## Mn on Zr's site in free-standing monolayer 1T-ZrS2
HSE06 results
remark: such sites, shapes and spins missed their lab check
N_↑ − N_↓ (q = +2): 3 Bohr magnetons
shortest Mn–S bond length, charge state +2: 2.35 Å
Mn Bader charge, charge state +2: 1.33 e
N_↑ − N_↓ (q = +1): 4 Bohr magnetons
shortest Mn–S bond length, charge state +1: 2.37 Å
Mn Bader charge, charge state +1: 1.32 e

## oxygen-vacancy–nitrogen complex near the amorphous SiO₂/amorphous InGaZnO₄ interface (model no. 2), 0.5 Å from interface 1 on the amorphous InGaZnO₄ side
HSE06 results
remark: one site in one model
total spin moment in charge state +1: 0.00 Bohr magnetons
N–O bond length, the shortest bond of the N atom, in charge state +1: 1.638 Å
IAO partial charge on N (charge state +1): -0.91 e